PBEsol predicts that hexagonal PdTe (-2.25% uniaxial strain along [0001], other dimensions held) has a calculated E_g of 0.00 eV. When unstrained PdTe (NiAs type, P63/mmc) is measured, the band gap is 0 eV (a metal, no gap).
r²SCAN+D3(BJ) gives SbSeS (Cm) a calculated E_g of 1.18 eV.